Calculated properties

Crystal & Symmetry & System & Functional & Remark & Result \\
\hline
Sn6Au2Mn & Immm, No. 71 & (110) face, 11.1 Å thick & DFT (PBEsol) & - & work function φ 4.33 eV \\
RuCu4Al5 & Cm & neutral Ru-on-Al antisite (next to 5 Al, 5 Cu and 1 Ru), 30-atom cell, from the pure elements & HSE06 hybrid DFT & doubtful: it includes the strain energy of another functional's geometry & E_f 1.77 eV \\
FeRuAg2O8 & I-4 & - & DFT (PBEsol) & doubtful: the cell and its end members may not have kept one structure & mixing energy relative to RuAgO4 and FeAgO4 in the I41/a structure -11.14 meV/atom \\
Ni7Nb2 & C2/m, No. 12 & - & r2SCAN meta-GGA & - & cell length a 4.538 angstrom; lattice parameter b 7.999 angstrom; c lattice constant 6.170 angstrom; conventional unit cell angle β 107.2 deg \\
HfZrSSe3 & P3m1 & I substituting for S (next to 3 Zr), 1 in 6 & rVV10 & doubtful: the moment doesn't fit the electron count, so bands are partly filled on this k-mesh & net spin magnetic moment per cell 0.544 μB; maximum atom-resolved spin moment 0.089 μB \\
AlSbSe4 & C2/m, No. 12 & neutral Sb vacancy, cell size N_atoms = 36 & HSE06+D3(BJ) & - & N(E) within ~0.4 eV of EF 0.152 states/eV per atom \\
MgNi2Cu3 & R-3m & (0001) surface, 12.5 Å film & HSEsol & - & work function φ 4.07 eV \\
Cu2Fe3Ni3 & Cmmm, No. 65 & - & r2SCAN meta-GGA & - & net magnetic moment μ 1.36 μB/atom \\